First-principles data

1. Sn₃Te₄ [R3̄m]: vdW-DF3-opt2 volume 32.0 Å³ per atom
2. BiPdSe [P2₁3], (210)-oriented surface: r²SCAN+rVV10 work function 4.69 eV
3. Cd3ZnS4 [I-42m]: r²SCAN+rVV10 net magnetic moment 0.00 μB per atom
4. Ba₂TiOF₆ [Cc]: the Bethe-Salpeter equation for an X-ray absorption spectrum (on r²SCAN's bands) cross-section at the first peak of the O K edge by the Bethe-Salpeter equation 2.35 Mb
5. holmium tantalate [C2/c]: r2SCAN bulk modulus 171 GPa
6. Y₃SnSe₂ [P3̄m1]: r2SCAN density 5.73 g/cm³, energy above competing phases 57 meV/atom, cohesive energy 5.07 eV/atom, states at Fermi level 0.34 per eV per atom
7. GaCrO₃ [R3̄]: r²SCAN+U (remark: the crystal is unstable) energy given off in reacting with ice 0.28 eV per molecule
8. Sr₃Ta₂O₈ [C2/c]: HSE06 net magnetic moment 0.00 μB per atom
9. Bi₃NbO₇ [P1̄]: r²SCAN+rVV10 bulk modulus 53 GPa
10. Zn₂AlO₂N [Cmc2₁]: HSEsol volume 11.1 Å³ per atom
11. ScIn₃S₆ [R3]: HSE06 calculated least direct gap 2.49 eV, density 4.41 g/cm³, energy above competing phases 47 meV/atom
12. Na₃Mn₄Te₆ [C2/m]: r2SCAN largest atomic moment 4.22 μB, magnetisation 0.00 T, size of the spin polarisation at Fermi level 0.00 %, lead of parallel spins over the best other order -101 meV per magnetic atom
13. AgCd₂InS₄ [I4̄2m]: a thermal average over PBEsol's bands (fitted to HSE06's) electrons' conductivity mass on HSE06's bands 0.180 mₑ
14. ScNi2Al [Fm-3m]: PBEsol volume 13.4 Å³ per atom
15. BiSe₄S [P2/m]: rev-vdW-DF2 formation energy 0.01 eV per atom
16. La₃TeS₂ [P3̄m1], (101̄3)-oriented surface: r²SCAN+rVV10 work function 2.73 eV
17. orthorhombic lutetium molybdate, (100)-oriented surface: r2SCAN ionization potential 8.30 eV
18. Tb5Ga2Bi2 [Cmce]: PBEsol bulk modulus 64 GPa
19. CuBe2GaTe4 [I-4], temperature: 300: r2SCAN lattice thermal conductivity in its best direction at 300 K by the Boltzmann equation in r2SCAN 18.38 W/(m K), mean lattice thermal conductivity with one isotope of each element at 300 K by the Boltzmann equation in r2SCAN 18.61 W/(m K), share of the heat-carrying phonons' scattering that is by four-phonon collisions at 300 K by the Boltzmann equation in r2SCAN 8.7 %, free path beyond which half of the heat is carried at 300 K by the Boltzmann equation in r2SCAN 221.8 nm, lattice thermal conductivity along a at 300 K by the Boltzmann equation in r2SCAN 18.38 W/(m K), lattice thermal conductivity along b at 300 K by the Boltzmann equation in r2SCAN 18.38 W/(m K)
20. Mg2SeS [P-4m2]: Boltzmann equation in r²SCAN share of the lattice thermal conductivity that is tunnelling between modes at 300 K by the Boltzmann equation in r2SCAN 0.32 %, ratio of the best direction's lattice thermal conductivity to the worst's at 300 K by the Boltzmann equation in r2SCAN 1.29, lattice thermal conductivity in its worst direction at 300 K by the Boltzmann equation in r2SCAN 17.10 W/(m K), mean width of the phonons, as a share of their frequency, in r2SCAN at 300 K 0.7 %, mean lattice thermal conductivity at 300 K by the Boltzmann equation in r2SCAN 20.39 W/(m K)
21. AgZnInTe₃ [Cm]: HSE06 highest vibration at Γ, without the longitudinal shift, in HSE06 184 cm⁻¹, strength of the strongest infrared line in HSE06 147 km/mol per formula unit, strength per volume of all the infrared lines in HSE06 3.79 km/mol per Å³, share of the strongest infrared line in the strength of all, in HSE06 20 %
22. AlWO₄ [C2/m]: r²SCAN+U bulk modulus 265 GPa
23. Fe₁₃Si₂ [P1̄]: r²SCAN+DMFT at 600 K with a fixed double counting, paramagnetic, with an assumed rate for phonons paramagnet's resistivity at 600 K by DMFT 107 μΩ cm, paramagnet's Seebeck coefficient at 600 K by DMFT -5 μV/K
24. Ca₃BN₃ [P4/mmm]: r2SCAN lattice thermal conductivity along a at 300 K by the Boltzmann equation in r2SCAN 13.20 W/(m K), lattice thermal conductivity along b at 300 K by the Boltzmann equation in r2SCAN 13.20 W/(m K), lattice thermal conductivity along c at 300 K by the Boltzmann equation in r2SCAN 4.99 W/(m K), free path beyond which half of the heat is carried at 300 K by the Boltzmann equation in r2SCAN 18.9 nm, mean lattice thermal conductivity with one isotope of each element at 300 K by the Boltzmann equation in r2SCAN 10.71 W/(m K), share of the heat-carrying phonons' scattering that is by four-phonon collisions at 300 K by the Boltzmann equation in r2SCAN 16.8 %